1. Sn3Ge2Si (space group P3m1), Al-for-Sn substitution (AlSn) (next to 3 Ge and 1 Sn), on 1 of 12 sublattice sites: WC density of states within about 0.4 eV of the Fermi energy 0.140 states/eV per atom
2. TiAu2 (space group I4/mmm): DFT-PBEsol density of states within about 0.4 eV of the Fermi energy 0.642 states/eV per atom, DOS spin polarization near E_F 21.27 %, maximum local spin moment 0.227 μB
3. LaTi3Si4 (space group Pm), neutral Si vacancy (site 2 of 4), 32-atom cell: DFT (r2SCAN) density of states within about 0.4 eV of the Fermi energy 0.602 states/eV per atom
4. ZrPtS2Se2 (space group P3m1), neutral Se-on-Pt antisite, 24-atom cell: rev-vdW-DF2 density of states within about 0.4 eV of the Fermi energy 0.180 states/eV per atom
5. ζ′-Au5Sn (space group R32), Al-for-Sn substitution (AlSn), on 1 of 4 sublattice sites: DFT (LDA) (remark: doubtful) density of states within about 0.4 eV of the Fermi energy 0.289 states/eV per atom
6. FeCo2Pt (space group C2/m), Ni substituting for Co, 12.5% Ni: DFT-PBEsol density of states within about 0.4 eV of the Fermi energy 1.032 states/eV per atom, DOS spin polarization near E_F -47.25 %, net magnetic moment of the simulation cell (spin only) 23.99 μB, maximum local spin moment 2.547 μB
7. YNbSe4 (space group P2/m), W-for-Nb substitution (WNb), on 1 of 4 sublattice sites: optB88-vdW density of states within about 0.4 eV of the Fermi energy 0.306 states/eV per atom
8. TaPbS2 (space group P63/mmc), As-for-Pb substitution (AsPb), on 1 of 8 sublattice sites: MS2 (remark: doubtful) density of states within about 0.4 eV of the Fermi energy 0.326 states/eV per atom
9. W2MoGe2Si4 (space group Cm), Sb-for-Ge substitution (SbGe) (next to 1 Mo, 5 Si and 4 W), on 1 of 6 sublattice sites: DFT-PBE density of states within about 0.4 eV of the Fermi energy 0.200 states/eV per atom
10. PdPtGe (space group Cm), Pb-for-Ge substitution (PbGe) (next to 4 Pd and 5 Pt), on 1 of 9 sublattice sites: DFT-PBEsol density of states within about 0.4 eV of the Fermi energy 0.222 states/eV per atom
11. HgGeSb2 (space group R3m): DFT-PBEsol density of states within about 0.4 eV of the Fermi energy 0.350 states/eV per atom
12. La2Pd2Cd (space group P4/mbm): DFT (r2SCAN) density of states within about 0.4 eV of the Fermi energy 0.611 states/eV per atom